Task: estimate the r2SCAN+rVV10 result for a parallel bilayer of GaS in AbbA BccB stacking (sites lettered from the bottom, anions in capitals, in an applied vertical field D/ε0, positive upward, atoms held fixed) (remark: not checked against measurements).
Answer: out-of-plane electronic polarizability per unit area divided by ε_0 (slope of potential step vs. field) 12.41 Å

Q: What does rev-vdW-DF2 give for adsorbed CH$_3$CCH on Si-terminated NbSi$_2$(10$\bar{1}$2) (remark: this method missed its lab check on binding energies)?
A: The G$_{ads}$ (harmonic), 10 Pa, 200 °C is -1.20 eV, the G$_{ads}$ (harmonic), 10 Pa, 300 °C is -0.93 eV and the G$_{ads}$ (harmonic), 10 Pa, 400 °C is -0.66 eV.

Task: estimate the ωB97M-V without VV10//ωB97X-D3(BJ) result for gaseous AsH2(NMe2) (name: (dimethylamino)arsine) (remark: not checked against measurements).
Answer: mean static electronic polarisability 10.2 Å^3

Task: estimate the r2SCAN+rVV10 with PBEsol's Born charges and ε∞ result for Ce-doped SrTiO$_3$ perovskite (1 Ce replacing Ti per 8 f.u.) (stress-free, space group R3, pseudocubic axes a ≤ b ≤ c, single domain at 0 K and fixed strain) (remark: this method missed its lab check; the cell is polar, so this may be a frozen ferroelectric's response; omits the quantum motion that keeps real SrTiO3 non-polar).
Answer: mean static relative permittivity 51.1, static k-value in the a direction 51.1, static dielectric tensor component ε$_{bb}$ 51.1 and static relative permittivity along the c axis 51.1

Q: What does LAK on r2SCAN geometries give for a Ga atom (bonded to 5 O at 1.86 to 2.09 Å) in amorphous phase of In-Ga-Zn-O with 1:2:1 cation stoichiometry (non-defective cell, melt-quench realization 1) (remark: such values missed their lab check; a learned potential made the glass)?
A: The ⁷¹Ga quadrupolar coupling constant C_Q is 23.5 MHz.

Q: What does r²SCAN give for interstitial Ta in α-AlF3 (R-3c)?
A: The Bader charge on Ta for defect charge state q = -2 is -0.28 e.

Task: estimate the DD-RSH-CAM result for the point defect S$_\text{N}$ in beta-trisilicon tetranitride (P6$_3$/m, no. 176) (Wyckoff 2c, CN = 3 (Si), d$_{avg}$ = 1.73 Å).
Answer: nearest-neighbor S-Si distance (charge state +1) 2.11 Å, off-centre displacement of the S atom at charge +1 0.01 Å, nearest-neighbor S-Si distance (charge state -1) 2.04 Å and off-centre displacement of the S atom at charge -1 0.22 Å

Task: estimate the HSE06 on r2SCAN+rVV10 geometries result for indium-doped AlN, hexagonal BN-like polymorph with planarity enforced, 16.7% cation-site doping (wz (0001) in-plane lattice, ε$_∥$ = +2%, 1 SQS, Al$_{40}$In$_8$N$_{48}$) (remark: not checked against measurements).
Answer: energy relative to the wz film 365.2 meV per formula unit

Task: estimate the r2SCAN+rVV10 result for NH$_3$ on the clean rutile TiO$_2$(110) surface (intact molecule, surface coverage 0.87 nm^-2).
Answer: d$_{min}$(N_ads-Ti_surf) 2.23 Å, shortest donor-H-to-acceptor distance in N-H···O hydrogen bonds from the adsorbate 2.29 Å and largest N-H bond length change upon adsorption 0.007 Å

Q: What does PBEsol + Boltzmann transport with a constant mean free path give for NaSn$_5$ (P$\bar{4}$2$_1$m, no. 113) (r2SCAN-optimized geometry) (remark: not checked against measurements)?
A: The transverse Lorentz-force magnetoresistance Δρ/ρ (mean over three axes, B × MFP = 100 T nm) is 3.2 %, the transverse Lorentz-force magnetoresistance Δρ/ρ (mean over three axes, B × MFP = 1000 T nm) is 100 %, the three-axis-averaged longitudinal orbital magnetoresistance at Bλ = 100 T·nm is 1.1 % and the three-axis-averaged longitudinal orbital magnetoresistance at Bλ = 1000 T·nm is 14 %.

Q: What does DFT-LDA give for zinc-blende-type GaN alloyed with Mg and Nb at cation fractions of 33.3% and 16.7%, respectively (stress-free, Ga$_{24}$Mg$_{16}$Nb$_8$N$_{48}$ SQS supercell, one configuration) (remark: the same calculation in HSE06 missed its lab check)?
A: The calculated bandgap (counting any defect levels) is 0.65 eV.

Task: estimate the rev-vdW-DF2 result for atomic C on the Si-terminated NiSi2(111) surface (2.0 C atoms/nm², most stable site).
Answer: maximum atomic displacement d$_{max}$ in the host 0.47 Å and lattice distortion energy of the host 1.72 eV

Q: What does r2SCAN+rVV10 give for the reaction La-O + NH3 → La-NH2 + H-O of one molecule with one La-O bond in a-LaAlO$_3$ (one bond chosen for a low-lying TS, d(La–O) = 2.28 Å, ∠La–O–La = 103° and 114° from this bond, 6 O on the attacked La, 3 La on the leaving O) (remark: this method missed its lab check on reaction energies; a learned potential made the glass; other bonds change too; the search is unsure in glasses with a metal; the attacked bond doesn't fully break)?
A: The Gibbs free energy of reaction at 25 °C with each gas at 1 bar is 0.08 eV, the Gibbs free energy of reaction at 400 °C with each gas at 1 bar is 0.72 eV and the Gibbs free energy of reaction at 900 °C with each gas at 1 bar is 1.52 eV.

Task: estimate the r2SCAN with HSE06 band edges result for the point defect Cd$_\text{In}$ in ordered In$_{0.125}$Al$_{0.875}$N (Cm, no. 8) (ordered alloy phase, chemical potential of cadmium set to 0 eV and of indium to 0 eV, measured from their elemental values) (remark: not checked against measurements).
Answer: energy of formation for net charge -1 with the electron chemical potential at the VBM 4.03 eV and formation energy (E$_F$ = E$_g$/2) 1.77 eV

Task: estimate the ωB97X-D3(BJ) result for the transition state of the gas-phase protolysis CoCp(CO)2 + CH3OH → Co(CH3O)(CO)2 + CpH (on the triplet surface).
Answer: bond-breaking Co···C distance 2.24 Å, Mayer bond index of the breaking Co···C bond 0.60, bond-breaking H···O distance 1.50 Å, Mayer bond index of the breaking H···O bond 0.21, distance between the Co and O atoms of the bond being made 1.96 Å and Mayer's bond order for the nascent cobalt-oxygen bond 0.52

Q: What does rev-vdW-DF2//r2SCAN+rVV10 give for the reaction Ga* + 3 F* + 3 Hhfac(g) → Ga(hfac)3(g) + 3 HF(g) at the added Ga atom (originally bonded to 6 F) on GaF$_3$(01$\bar{1}$2) with a single GaF$_3$ unit added (lateral cell area of 2.01 nm²) (remark: r2SCAN+rVV10 missed its lab check on which materials etch)?
A: The ΔE$_{overall}$ per atom removed is 0.96 eV.